amorphous InGaZnO4 (cooled at 270 K/ps), O atom (bonded to 1 Ga and 2 Zn at 1.86 to 1.99 Å), defect-free, quenched sample 3 by LAK on r²SCAN geometries (remark: such values missed their lab check; a learned potential made the glass) => quadrupole coupling C_Q of ¹⁷O 4.54 MHz